Cs4(HSeO4)(HSO4)3 (P1) by r2SCAN → nearest neighbours (H–O) 1.00 Å, nearest neighbours (S–O) 1.45 Å, nearest neighbours (Se–O) 1.62 Å, nearest neighbours (Cs–O) 3.07 Å